DFT results

When the (101) surface of tetragonal Nb4MoGe3 (I4/mcm) (film thickness 11.3 Å) is calculated with v2-sregTM, the density of states within about 0.2 eV of the Fermi level is 0.532 states/eV per atom. When the (0001) surface of PtCu3 (P63/mmc) (4.2 Å film) is calculated with hybrid DFT (HSE06) (remark: doubtful), the density of states within about 0.2 eV of the Fermi level is 0.330 states/eV per atom.